reaction Mo((CH3)3CN)* + O* → Mo(CH3C(CH2)(CH3)N)* + OH* on Mo(321)
functional: harmonic transition-state theory on r²SCAN+rVV10//rev-vdW-DF2
remark: the same calculation in rev-vdW-DF2 missed its lab check on barriers
log10 of the forward rate constant in s⁻¹ (200 °C, per site at unit coverages): -4.6
log10 of the forward rate constant in s⁻¹ (300 °C, per site at unit coverages): -1.7
log10 of the forward rate constant in s⁻¹ (400 °C, per site at unit coverages): 0.4
log10 of the backward rate constant in s⁻¹ (300 °C, per site at unit coverages): 1.1

reaction CHCHC(C(C)(CH))CHCHC* → CHCHCCHCHC* + CHCC* on Ru(10-11)
functional: harmonic transition-state theory on RPBE//rev-vdW-DF2
log10 of the forward rate constant in s⁻¹ (200 °C): 3.0
log10 of the forward rate constant in s⁻¹ (300 °C): 4.9
log10 of the forward rate constant in s⁻¹ (400 °C): 6.2
log10 of the backward rate constant in s⁻¹ (300 °C, per site at unit coverages): -3.0

elementary step SiHN(CH3)2* → N(CH3)2* + SiH* over the Si termination of C49-TiSi2(021) indexed with a < c < b
functional: harmonic transition-state theory on RPBE//rev-vdW-DF2
log10 of the forward rate constant in s⁻¹ (200 °C): 12.3
log10 of the forward rate constant in s⁻¹ (300 °C): 12.5
log10 of the forward rate constant in s⁻¹ (400 °C): 12.6
log10 of the backward rate constant in s⁻¹ (300 °C, per site at unit coverages): 10.0

1,3-cyclohexadiene dissociation (C6H8* → cyclo-CH2CHCHCHCHCH* + H*) on Rh(211), chd: 1,3-cyclohexadiene
functional: harmonic transition-state theory on r²SCAN+rVV10//rev-vdW-DF2
remark: the same calculation in rev-vdW-DF2 missed its lab check on barriers; the slab's lower magnetic state isn't used
log10 of the forward rate constant in s⁻¹ (200 °C): 9.8
log10 of the forward rate constant in s⁻¹ (300 °C): 10.3
log10 of the forward rate constant in s⁻¹ (400 °C): 10.6
log10 of the backward rate constant in s⁻¹ (300 °C, per site at unit coverages): 5.9
log10 of the reaction probability per collision from the gas (300 °C): 0.0

dissociation step *CHNH2 → *NH2 + *CH on F/Ir(111) with 9.7 F atoms per nm² already on the surface, lateral cell area: 1.03 nm²
functional: harmonic transition-state theory on RPBE//rev-vdW-DF2
log10 of the forward rate constant in s⁻¹ (200 °C): -0.9
log10 of the forward rate constant in s⁻¹ (300 °C): 1.7
log10 of the forward rate constant in s⁻¹ (400 °C): 3.5
log10 of the backward rate constant in s⁻¹ (300 °C, per site at unit coverages): 4.4